DFT results

Calculations on CuHg3Co4S8 (R-3m) with HSE06 (remark: doubtful: it includes the strain energy of another functional's geometry) yield a formation energy referenced to the R-3m phases of HgCoS2 and CuCoS2 of 37.17 meV atom⁻¹.